Computed values

When a polar o-phase (Pca21) Hf₀.₅Zr₀.₅O₂ (111) layer between two grounded Pt (111) contacts (6 cation planes thick, ordered alloy, fcc Pt strained to fit the film, abrupt single-domain model, polarization counted from cubic fluorite, with 1/2 N added for each outermost cation at its top interface, polarized away from the top interface) is calculated with RPBE on r²SCAN+rVV10 geometries (remark: not checked against measurements; an electrode reconstructed; an electrode reconstructed in the reference capacitor; includes any change in the interface's reconstruction), the energy change from the stoichiometric interface (relative to N2 at 0 K, uncorrected) is 1.25 eV per N added.

In experiments on ZnS (phase not stated), the defect level below the conduction band is 0.35 eV (for Sc, donor, Zn site) and the defect level below the conduction band is 0.35 eV (for Sc, donor, on Zn site). When a Sc(Zn) center in cubic zinc sulfide (overall spin moment 0 μB when the defect charge is +1, 1 μB when it is 0) is calculated with HISS (remark: this method missed its lab check), the transition level above valence band (+1/0) is 3.18 eV and the transition level below conduction band (+1/0) is 0.74 eV.

We ran r²SCAN+rVV10 on the band of the O-C stretch of CH3 bonded to O (one mode per cell) at the reacting site before the step OMe* → H2C=O* + H* (earlier: OMe is adsorbed alone) on bare ruthenium (0001) substrate (1.0 nm² per periodic cell) (remark: not checked against measurements) and found that its infrared intensity (per cell, field normal to the surface) is 56 km/mol.

When an O atom (bonded to 2 Ga and 1 Zn at 1.82 to 2.05 Å) in amorphous Ga-Zn-O with Ga:Zn = 2:1 (pristine structure from quench run 6) is calculated with HSE06 on r²SCAN geometries (remark: such values missed their lab check; a learned potential made the glass), the quadrupole coupling C_Q of ¹⁷O is -5.14 MHz.

We ran ωB97M-V/SMD//B3LYP-D4 on the aqueous-phase F⁻ attack that cleaves the Si–N bond of the SiN_x model cluster Si(NH₂)₃-NH₂ (etchant at 1 mol/L, no additional explicit waters, associative path) (remark: this method missed its lab check; with so few waters the separated reactants lie too high, so the etchant seems too reactive) and found that its Gibbs energy of the reactant complex relative to the separated reactants (25 °C) is 7.2 kJ/mol, its Gibbs energy of the first transition state relative to the separated reactants (Si-F forms, 25 °C) is 30.5 kJ/mol, its Gibbs energy of the intermediate relative to the separated reactants (adduct, 25 °C) is 7.7 kJ/mol, its Gibbs energy of the second transition state relative to the separated reactants (Si-N breaks, 25 °C) is 103.7 kJ/mol and its Gibbs energy of the product complex relative to the separated reactants (25 °C) is 46.4 kJ/mol.

We ran HSE06 hybrid DFT on the Mg(B)–O(N) complex in h-boron nitride in P6₃/mmc, hexagonal (at the measured lattice, charge +1, spin 1/2, about Cs symmetry, nucleus: B with 3 N at 1.42 to 1.45 Å, 1.42 Å from the atom with the most spin, mean of 2 alike) and found that its quadrupole coupling eQVzz/h of ¹¹B is 3.77 MHz, its field-gradient asymmetry η is 0.08, its net spin on the atom (in its Voronoi cell) is 0.000 electrons, its net s spin on the atom (in its PAW sphere) is -0.002 electrons and its net p spin on the atom (in its PAW sphere) is -0.004 electrons.

When the Cd(In)–Si(In) complex in ZB indium phosphide (charge 0, Cs symmetry, local vibrational mode: the highest of 8 found about its light atoms, mainly a stretch of P-Si) is calculated with r2SCAN meta-GGA (remark: further local modes may be missing), the share of the mode's kinetic energy (on the defect's Si) is 0.60, the share of the mode's kinetic energy (on a P 2.28 Å from the defect's Si) is 0.29, the share of the mode's kinetic energy (on a P 2.31 Å from the defect's Si) is 0.05 and the angle of the motion from a ⟨111⟩ direction (for the defect's Si) is 10 degrees.

We ran transition-state theory with Eckart tunneling on ωB97M-V//ωB97X-D3(BJ) (ωB97X-V for some structures) on the gas-phase oxidative addition Ru(PhEt) + H2S → RuH(PhEt)(SH) (PhEt: ethylbenzene) (remark: this method missed its lab check on rates; in ωB97M-V at 300 °C it's limited by collisions, so only an upper bound; needs a change of spin, so may be far slower; overstated, as the saddle lies below the reactants; may be far slower at low pressure) and found that its log10 of the rate constant in cm³ molecule⁻¹ s⁻¹ (100 °C, triplet path, high-pressure limit) is -9.4, its log10 of the rate constant in cm³ molecule⁻¹ s⁻¹ (200 °C, triplet path, high-pressure limit) is -9.3, its log10 of the rate constant in cm³ molecule⁻¹ s⁻¹ (300 °C, triplet path, high-pressure limit) is -9.3 and its log10 of the rate constant in cm³ molecule⁻¹ s⁻¹ (400 °C, triplet path, high-pressure limit) is -9.3.

We ran r2SCAN meta-GGA on an O atom (bonded to 4 In at 2.13 to 2.32 Å) in amorphous oxide with a metal composition of In:Ga:Zn = 3:2:1 (pristine structure from quench run 8) (remark: such values missed their lab check; a learned potential made the glass) and found that its quadrupole coupling C_Q of ¹⁷O is 2.52 MHz and its field-gradient asymmetry η is 0.23.

We ran r²SCAN+rVV10 on the reaction In-O + HCl → In-Cl + H-O of one molecule with one In-O bond in amorphous InGaZnO4 (at one 2.15 Å bond picked as typical, with the attacked In bonded to 5 O, and the leaving O to 1 Ga, 1 Zn and 2 In at angles of 105°, 106° and 120° to the bond, before the molecule comes) (remark: a learned potential made the glass) and found that its Bader charge of the attacked In is 1.89 e and its Bader charge of the leaving O is -1.27 e.

When the Sr(La)–Hᵢ complex in rhombohedral lanthanum aluminate (minimum-energy configuration at every charge state) is calculated with DD-r²SCAN (remark: rough, as the host's stress is far from linear; depends on the cell's size; not checked against measurements), the pressure coefficient of the transition level's height above the valence band (+1/0) is -8 meV/GPa and the pressure coefficient of the transition level's depth below the conduction band (+1/0) is 0 meV/GPa.

We ran HSE06 on r²SCAN geometries on a hydroxyl's O at interstitial H (charge +1) in amorphous In-Ga oxide (In:Ga = 1:1) (remark: such values missed their lab check; a learned potential made the glass; some sites include a lasting rearrangement of the glass) and found that its size of the quadrupole coupling C_Q of ¹⁷O (mean over 32 sites) is 5.57 MHz, its size of the quadrupole coupling C_Q of ¹⁷O (lowest of 32 sites) is 1.94 MHz, its size of the quadrupole coupling C_Q of ¹⁷O (highest of 32 sites) is 6.96 MHz, its scatter (1σ) of the size of the quadrupole coupling C_Q of ¹⁷O (over 32 sites) is 1.18 MHz, its size of the quadrupole coupling C_Q of ¹⁷O (mean over the 5 sites where it's bonded to 2 In) is 5.89 MHz and its size of the quadrupole coupling C_Q of ¹⁷O (mean over the 9 sites where it's bonded to 2 In and 1 Ga) is 5.04 MHz.

When the Ge(Al)–V(N) complex in w-aluminum nitride (spin-polarized, total moment 1 μB at charge state -1 and 0 μB at charge state -2, not the lowest-energy structure but a metastable one at charge state -1) is calculated with HSE06 hybrid DFT (remark: one charge is never the lowest (negative U)), the transition level above valence band (-1/-2) is 4.18 eV and the transition level below conduction band (-1/-2) is 1.41 eV.

When vacancy-mediated Zn diffusion in molybdenum monocarbide in P6̄m2, hexagonal (substitutional on the C site, paired with V_C) is calculated with r2SCAN meta-GGA, the Bader charge of Zn (at the transition state) is -0.34 e, the magnetic moment of Zn (at the transition state) is 0 μB, the relaxation volume (at the transition state) is 12.0 Å³, the shortest Zn-Mo distance (at the transition state) is 2.31 Å and the shortest Zn-C distance (at the transition state) is 2.83 Å.

We ran HSE06 hybrid DFT on interstitial oxygen near the interfaces of SiO₂ with the two polar faces of Al₀.₂₅Ga₀.₇₅N (0.3 Å into the amorphous SiO2 from interface 2, the N face, (000-1), of Al0.25Ga0.75N against SiO2, bonded to 1 Ga + 1 O + 1 Si at charge +2, bonded to 1 Ga + 1 Si at charge -2) (remark: one site in one model; its depth differs with its charge) and found that its net spin moment (charge state -1) is 1 μB, its length of the O atom's shortest bond, to Si (charge state -1) is 1.649 Å, its intrinsic atomic orbital (IAO) charge of the O atom (charge state -1) is -0.48 e and its largest Hirshfeld spin of one atom, on O (charge state -1) is 0.87 μB.

We ran r²SCAN+rVV10 on the S_O defect near the amorphous HfO₂/1L WS₂ interface (0.7 Å into the amorphous HfO2 from interface 1, at a site bonded to 2 Hf, Fermi level at the VBM of monolayer WS2, against orthorhombic S8 and O2 molecules) (remark: one site in one model; not converged with the cell's size; not checked against measurements) and found that its formation energy (charge +2) is 1.80 eV.

We ran HSE06 hybrid DFT on the Fe(Ga)–Li(Ga) complex in β-gallium oxide in C2/m, monoclinic (charge -2, spin 5/2, on the Ga site with 6 O at a mean 2.00 Å and the Ga site with 6 O at a mean 2.00 Å, about C1 symmetry, nucleus: O with 2 Ga at 1.82 to 1.92 Å and 1 Fe at 2.03 Å, 2.03 Å from the atom with the most spin) and found that its isotropic ¹⁷O hyperfine coupling a is -12.5 MHz, its axial ¹⁷O hyperfine coupling b (A∥ = a + 2b) is -2.41 MHz, its quadrupole coupling eQVzz/h of ¹⁷O is 4.49 MHz, its field-gradient asymmetry η is 0.80, its net spin on the atom (in its Voronoi cell) is 0.097 electrons and its net s spin on the atom (in its PAW sphere) is 0.007 electrons.

When Ge(OH)₃–OGe(OH)₃ + H₃O⁺(aq) (Ge–O acid hydrolysis, GeO₂ cluster model) (etchant at 1 mol/L, no additional explicit waters, associative path) is calculated with r²SCAN-D4/SMD//B3LYP-D4 (remark: this method missed its lab check; with so few waters the separated reactants lie too high, so the etchant seems too reactive), the Gibbs energy of the reactant complex relative to the separated reactants (25 °C) is -26.5 kJ/mol, the Gibbs energy of the first transition state relative to the separated reactants (Ge-O forms and H transfer, 25 °C) is 36.1 kJ/mol, the Gibbs energy of the intermediate relative to the separated reactants (adduct, 25 °C) is -4.0 kJ/mol, the Gibbs energy of the second transition state relative to the separated reactants (Ge-O breaks, 25 °C) is 27.5 kJ/mol and the Gibbs energy of the product complex relative to the separated reactants (25 °C) is 5.3 kJ/mol.

When a Re(In) center in bixbyite indium oxide in Ia3̄, cubic (In site, CN = 6 (O), d_avg = 2.18 Å, M = 2 μB (q = +2), 3 μB (q = +1), metastable at q = +2) is calculated with DD-r²SCAN (remark: such values missed their lab check), the vertical emission energy if radiative (electron capture at charge +2) is 0.41 eV and the vertical photoionization energy (electron release from charge +1) is 2.37 eV.

When a surface O atom (bonded to Zn, and to In of the adsorbate; 0.7 Å above the adsorbate-free surface's top heavy atom) beside the adsorbed product of the step O-H* + In(NMe2)3 → O-In(NMe2)2* + HNMe2 on (0001) face of wurtzite-structure ZnO after hydroxylation, carrying 5.6 OH bridges per nm² (0.92 nm⁻² coverage) is calculated with HSE06 ΔSCF on r²SCAN+rVV10 geometries (remark: its lab check passed, but had no case like this; the slab has an unscreened polarization field; the slab's own field lowers the top's lines by roughly 0.2 eV against the substrate's; the product may have lower forms), the core-level O 1s binding energy (from the vacuum level of the adsorbate-free surface, calibrated to one measured line) is 531.43 eV and the core-level O 1s binding-energy shift (relative to the substrate's own line) is -1.68 eV.

We ran spin-polarized r²SCAN+rVV10 on geometries relaxed without spin on the short-circuited IrO₂(100)/Pca2_1-Hf₀.₅Zr₀.₅O₂(001)/IrO₂(100) heterostructure with each electrode terminated by its O plane (8 cation planes thick, ordered alloy, rutile IrO2 strained to fit the film, abrupt single-domain model, polarization counted from cubic fluorite, with 1/2 N added for each outermost cation at its top interface) (remark: not checked against measurements; an electrode reconstructed) and found that its energy difference between the polarities (polarized up minus down) is -0.20 J/m².

When Al(CH₃CH(CH₂)CH₃)3(ads) → Al(CH₃CH(CH₂)CH₃)2(ads) + CH₃CH(CH₂)CH₃(ads) on NiAl(110) (Al/Ni termination) precovered with 1.8 PF₃ per nm² (slab cell with a surface area of 1.64 nm²) is calculated with optB88-vdW//rev-vdW-DF2 (remark: the same calculation in rev-vdW-DF2 missed its lab check on clean surfaces' barriers; an adsorbed state may be short-lived; the saddle has no imaginary mode on a rigid slab), the activation barrier from the adsorbed reactant is 0.28 eV.

When a bilayer of GaSe-type GaInS2 (S-Ga-In-S from the bottom) on HfSe2 midway between AbC AbbA and AbC BccB stacking (stacking listed bottom to top, anions in uppercase, layers strained to a common in-plane lattice constant) is calculated with HSE06-D3(BJ) on r²SCAN+rVV10 geometries (remark: not checked against measurements), the electrostatic potential step (vacuum above minus below) is -390.0 mV.

We ran harmonic transition-state theory on optB88-vdW//rev-vdW-DF2 on Rh(acac)3* → Rh(CH₃C(O)CHC(CH₂)O)(acac)2* + H* on Zn-modified Rh(111) (Zn coverage 15.9 nm⁻²) (1.57 nm² cell, acac: acetylacetonate) (remark: the same calculation in rev-vdW-DF2 missed its lab check on clean surfaces' barriers; may be too fast, as any rise to the separated fragments isn't counted) and found that its log10 of the forward rate constant in s⁻¹ (200 °C) is -4.4, its log10 of the forward rate constant in s⁻¹ (300 °C) is -1.6, its log10 of the forward rate constant in s⁻¹ (400 °C) is 0.4 and its log10 of the reaction probability per collision from the gas (300 °C) is -14.5.

When the attack of HF(aq) that breaks the Si–N bond of Si(OH)₃-NHSiH₃ (a cluster representing silicon nitride) (associative pathway, 6 additional explicit waters, etchant concentration 1 mol/L) is calculated with ωB97M-V/SMD//B3LYP-D4 (remark: this method missed its lab check; ωB97M-V's Si-N barriers are far below those from measured etch rates), the Gibbs energy barrier at 25 °C (largest rise from the reactants or any minimum reached first) is 45.4 kJ/mol, the log10 of the Eyring rate per bond in s⁻¹ (25 °C, 1 mol/L of etchant) is 4.8 and the log10 of the second-order Eyring rate constant per bond in L mol⁻¹ s⁻¹ (25 °C, dilute limit) is 4.8.

When the reaction Ga* + F* + SiH4(g) → GaH* + SiH3F(g) at a top Ga atom (originally bonded to 3 N and 3 F) on GaN(0001) with three F for every four top Ga atoms (1.40 nm² slab cell) is calculated with HSE06-D3(BJ)//r²SCAN+rVV10 (remark: not checked against measurements; the polar slab has an unscreened field), the reaction energy of the ligand's uptake is -0.34 eV.

We ran DD-PBE0 on HSE06 geometries on Al on Si's site next to Hf on Si's site in beta-Si3N4 in P63/m (charge 0, spin 1/2, about Cs symmetry) and found that its net spin on all the Al atoms is 0.00 electrons, its net spin on all the Hf atoms is -0.01 electrons, its net spin on all the N atoms is 1.00 electrons and its net spin on all the Si atoms is 0.01 electrons.

We ran RPBE on r²SCAN geometries on a vanadium-on-Ni substitution in nickel disilicide in Fm3̄m, cubic (chemical potentials bounded by the elemental phases or spontaneous vacancy formation, competing compounds not considered) (remark: not checked against measurements) and found that its solution energy (Ni-rich, V from bulk V) is 1.28 eV and its solution energy (Si-rich, V from bulk V) is 0.34 eV.

When AlH(CH₃)₂ on Al/Sc-terminated Al₃Sc(111) with 5.2 preadsorbed I atoms/nm² (slab cell with a surface area of 1.16 nm²) is calculated with optB88-vdW//rev-vdW-DF2 (remark: the same calculation in rev-vdW-DF2 missed its lab check on clean surfaces; an adsorbed state may be short-lived), the adsorption energy (negative if bound) is -1.24 eV.

We ran ωB97X-D3(BJ) on the gas-phase silylation reaction VOCl₃ + SiH₂Cl₂ → VO(SiHCl₂)Cl₂ + HCl (remark: a species has a lower, rearranged form) and found that its reaction entropy at 298 K and 1 bar is -2.4 J/(mol K) and its zero-point contribution to the reaction enthalpy is -6.8 kJ/mol.

We ran DFT-LDA on rock-salt MgO with 2 Sc on Mg sites and 1 Mg vacancy in a 16-formula-unit supercell (lowest arrangement found, stress-free, space group Fmm2, pseudocubic axes a ≤ b ≤ c) (remark: the same calculation in PBEsol on the r2SCAN+rVV10 structure missed its lab check) and found that its optical permittivity along a is 3.39, its optical permittivity along b is 3.39 and its optical permittivity along c is 3.39.

When O migration by the interstitial mechanism in Re in P63/mmc (at the highest saddle for diffusion in three dimensions, O next to 4 Re) is calculated with r2SCAN meta-GGA, the Bader charge of O is -1.13 e and the Bader volume of O is 7.5 Å³.